First-principles data

Mg$_{3}$CdAsSe$_{2}$I (P1)
functional: SCAN0
remark: doubtful: it includes the strain energy of another functional's geometry
energy of mixing from Cd4AsSe2I and Mg4AsSe2I in the I-4 structure: -5.665 meV/atom

Sc$_{6}$IrSb$_{2}$ (P$\bar{6}$2m)
functional: HSE12
calculated band gap: 0.00 eV

CrTe$_{2}$I (C2/m), 2D form, 2-layer slab
functional: r2SCAN+D3(BJ)
ionization potential: 5.35 eV

LaIr$_{2}$Al$_{2}$(100) slab (P4/nmm), thickness t = 8.5 Å
functional: PET-OMat-S (machine-learned potential)
surface energy: 1.40 J/m²

BeZnS$_{2}$(11$\bar{2}$0) slab (Cm), thickness t = 5.4 Å
functional: GLLB-SC
calculated band gap: 4.44 eV

Nb$_{3}$TiC$_{2}$Ge$_{2}$ (P3m1)
functional: SevenNet-l3i5 (machine-learned potential)
remark: without LO-TO splitting
highest zone-center phonon frequency: 543 cm⁻¹

TaPtSe2Te2 (P-3m1), neutral Se vacancy, 24-atom cell
functional: r2SCAN+rVV10
mean outward shift of the defect site's first shell of neighbours: 0.043 Å
largest shift of a host atom: 0.075 Å

CaAg$_{3}$Ga$_{2}$ (P6/mmm), neutral interstitial N, 36-atom simulation cell
functional: r²SCAN
largest shift of a host atom: 0.310 Å

ZrTeSe$_{4}$ (C2/m), neutral vacant Zr site, 36-atom simulation cell
functional: HSE06+D3(BJ)
remark: doubtful: the cell, or its vacuum, may be too small for this result
calculated widest gap near the Fermi level: 0.793 eV
calculated gap between filled and empty levels: 0.793 eV

Ca$_{4}$FeO$_{5}$ (I4/m)
functional: PBEsol
net magnetic moment: 0.40 μB per atom

Ga$_{2}$SbS$_{4}$ (I4/m), Sb-site Ge, 1-in-4 replacement
functional: PBEsol
substitution energy: 0.10 eV

CrAl$_{8}$ (I4/mmm)
functional: PBEsol
density of states within about 0.4 eV of the Fermi level: 0.546 states/eV per atom
spin polarisation near the Fermi level: -5.21 %
largest spin moment on one atom: 2.216 μB

La2IrPd3Ga4 (P-4m2), neutral Pd interstitial, 30-atom cell
functional: PBEsol
density of states within about 0.4 eV of the Fermi level: 0.571 states/eV per atom

RbAgH$_{2}$Br$_{4}$(100) slab (I222), thickness t = 9.2 Å
functional: r²SCAN
ionization potential: 5.80 eV

Sc$_{2}$PAs (R$\bar{3}$m)
functional: HISS
density of states within about 0.2 eV of the Fermi level: 0.067 states/eV per atom

Mg$_{2}$FeH$_{6}$ (Fm$\bar{3}$m), neutral vacant H site, 36-atom cell, chemical potentials of the pure elements
functional: MACE-MPA-0 (machine-learned potential)
formation energy: 1.03 eV

HfZrVS$_{6}$ (Cm), 2D form, 1-layer
functional: r2SCAN+D3(BJ)
mean distance to the nearest neighbour: 2.441 Å
height between the outermost atoms: 2.976 Å
lattice constant a: 3.593 Å
lattice constant b: 18.33 Å

InGaAl4Sb6 (P1), neutral Sb-on-Al antisite (site 2 of 4), 24-atom cell
functional: r²SCAN
calculated gap between filled and empty levels: 0.000 eV

Nb$_{2}$Pt$_{2}$S$_{6}$TeSe (Cm)
functional: HSE06+D3(BJ)
formation energy: -0.72 eV per atom

LiNbOsSn (F$\bar{4}$3m)
functional: PBEsol
remark: without LO-TO splitting
highest zone-center phonon frequency: 410 cm⁻¹

Al$_{5}$PAsSb$_{3}$ (R3m)
functional: rMS-RPBEl
calculated widest gap near the Fermi level: 0.802 eV
calculated gap between filled and empty levels: 0.802 eV

δ-MoN (P6$_{3}$mc)
functional: HSE06
density of states within about 0.4 eV of the Fermi level: 0.263 states/eV per atom

MgAuSb (F$\bar{4}$3m)
functional: v2-sregTM
density of states within about 0.2 eV of the Fermi level: 0.169 states/eV per atom
mean Fermi velocity: 6.563 10⁵ m/s

Ba2BiTaO6 (R-3), Li substituting for Bi, 1 in 4
functional: PBEsol
lattice constant a: 5.952 Å
lattice constant c: 14.51 Å
mean distance from the doped site to its 6 nearest neighbours: 2.240 Å
change in volume per atom: -4.423 %

Ge$_{2}$Bi$_{3}$SbTe$_{8}$ (Cm)
functional: r2SCAN+rVV10
remark: doubtful: it includes the strain energy of another functional's geometry
formation energy: -0.15 eV per atom

ErZn$_{2}$ (Imma)
functional: PBEsol
volume: 19.2 Å³ per atom

Ba3Ag4Sn2 (C2/m)
functional: r²SCAN
lattice constant a: 12.60 Å
lattice constant b: 4.877 Å
lattice constant c: 9.575 Å
density: 6.202 g/cm³
mean distance to the nearest neighbour: 3.043 Å
β of the conventional cell: 100.4 °

Ru$_{2}$CuAl$_{3}$(100) slab (P4/nmm), thickness t = 10.6 Å
functional: HSE12s
remark: doubtful: it includes the strain energy of another functional's geometry
surface energy: 2.03 J/m²

La5Ag2Sb (I4/mcm), neutral La vacancy (12-fold site), 32-atom cell, from the pure elements
functional: HSE06
remark: doubtful: it includes the strain energy of another functional's geometry
formation energy: 1.27 eV

ScVO$_{3}$(11$\bar{2}$0) slab (R$\bar{3}$), thickness t = 10.3 Å
functional: HSE06
calculated band gap: 1.04 eV

CuFe$_{2}$S$_{3}$(010) slab (Pnma), thickness t = 4.8 Å
functional: HISS
remark: doubtful
electron affinity: 5.27 eV

Ta$_{6}$Nb (R$\bar{3}$), neutral Nb-on-Ta antisite, 35-atom simulation cell
functional: r2SCAN+SOC
density of states within about 0.4 eV of the Fermi level: 1.318 states/eV per atom